First-principles data

According to DFT (PBEsol), CoPt3Ni4 (space group Imm2, orthorhombic) (ε_biax = +2% in the (100) plane, all other strains zero) has a net spin moment of 0.7 Bohr magnetons per atom. At the hybrid DFT (HSE06) level, Na2MnTeO6 (space group R3) (spins alternating (10-11) planes) shows a net spin moment of 0.0 Bohr magnetons per atom.